| compound | symmetry | method | remark | formation enthalpy [eV per atom] |
|---|---|---|---|---|
| NaBiSSe | Pmn21 | PBEsol | doubtful: it includes the strain energy of another functional's geometry | -0.57 |